compound, space group, lab value, functional, result
D019 Co3Pt, No. 194, -, r2SCAN, density 12.88 g/cm³; energy above competing phases -49 meV/atom; cohesive energy 5.08 eV/atom; states at Fermi level 0.49 per eV per atom
CdZn3O4, No. 156, -, r2SCAN, density 6.02 g/cm³; energy above competing phases 55 meV/atom; cohesive energy 3.57 eV/atom
Zn16Se15S, No. 8, -, r2SCANh, density 5.21 g/cm³; energy above competing phases 6 meV/atom
chalcopyrite copper indium ditelluride, -, "density = 6.1 g/cm³ (chalcopyrite), cohesive energy = 2.78 eV per atom (heat of atomization)", r2SCAN, density 5.94 g/cm³; energy above competing phases -31 meV/atom; cohesive energy 3.07 eV/atom
Cu2ZnSiTe2S2, No. 42, -, r2SCAN, density 5.09 g/cm³; energy above competing phases 81 meV/atom; cohesive energy 3.43 eV/atom
Cu3Au2, No. 83, -, r2SCAN, density 13.90 g/cm³; energy above competing phases 8 meV/atom; cohesive energy 3.75 eV/atom; states at Fermi level 0.27 per eV per atom
Ag3TaSe2S2, No. 5, -, r2SCAN+rVV10, density 6.41 g/cm³; energy above competing phases 74 meV/atom; cohesive energy 4.10 eV/atom
Sr2PoTe, P4/nmm, -, r2SCAN, density 5.45 g/cm³; energy above competing phases 3 meV/atom; cohesive energy 3.91 eV/atom